{"formula": "Rh7V3", "case": "slab model of the (100) surface, about 13 Å thick ({110} on the underlying cubic axes), with Pt for the outermost Rh", "xc": "PBEsol", "mean distance to the nearest neighbour [Å]": 2.531, "height between the outermost atoms [Å]": 11.86, "distance from a replaced site to the nearest atom of the rest of the film [Å]": 2.588}
{"formula": "Li2HgSiSe4", "sg": "I-42m", "case": "(100) surface, 5.7 Å film", "xc": "PBEsol", "ionization energy [eV]": 5.17}
{"formula": "marcasite-type NiSe2", "sg": "No. 58", "case": "(001)-oriented surface, 3.6 Å film", "xc": "LDA", "density of states within about 0.2 eV of the Fermi level [states/eV per atom]": 0.270}
{"formula": "In2Cu3Pd4", "sg": "No. 12", "case": "neutral Cu_{In} defect, 36-atom cell, from the pure elements", "xc": "PBEsol", "formation energy [eV]": 1.18}
{"formula": "Zn3Cu2Sc3", "sg": "No. 189", "case": "neutral He_{i} defect, 24-atom cell", "xc": "HSE06", "density of states within about 0.4 eV of the Fermi level [states/eV per atom]": 0.536}
{"formula": "Ru4TiGe3", "sg": "No. 139", "xc": "r2SCAN", "lattice constant a [Å]": 4.262, "lattice constant c [Å]": 12.06}
{"formula": "NiCoLa2O6", "sg": "No. 148", "xc": "PBEsol", "magnetic moment [μB per atom]": 0.21}
{"formula": "K8Na3Tl13", "sg": "R-3m", "xc": "LDA", "density of states within about 0.4 eV of the Fermi level [states/eV per atom]": 0.467}
{"formula": "ordered KMgAs0.5Sb0.5", "sg": "No. 99", "xc": "HSE06", "volume [Å³ per atom]": 29.4}
{"formula": "inverse perovskite InTi3N", "case": "Zr_{Ti} defect, 16.7% Zr", "xc": "r2SCAN", "change in volume per atom [%]": 4.602}
{"formula": "K4Na2AsBi", "sg": "No. 187", "case": "Se_{Bi} defect, 1 in 4", "xc": "r2SCAN0", "remark": "doubtful", "net spin moment of the cell [μB]": 1}
{"formula": "ReCoSr2O6", "sg": "No. 14", "xc": "r2SCAN+rVV10", "remark": "not the ground state", "largest spin moment on one atom [μB]": 2.568}
{"formula": "CaAuAl", "sg": "Pnma", "xc": "rev-vdW-DF2", "density of states within about 0.4 eV of the Fermi level [states/eV per atom]": 0.442}
{"formula": "Pt2Ag3", "sg": "R-3m", "case": "(10-11) surface, 7.2 Å film", "xc": "HSE12s", "work function [eV]": 4.65}
{"formula": "MgAu2AgAl2", "sg": "P-3m1", "case": "(10-10) surface, 7.8 Å film", "xc": "PBEsol", "surface energy [J/m²]": 1.19}
{"formula": "Ti6RuFe", "sg": "I4/mmm", "xc": "HSE06", "density of states within about 0.2 eV of the Fermi level [states/eV per atom]": 0.752}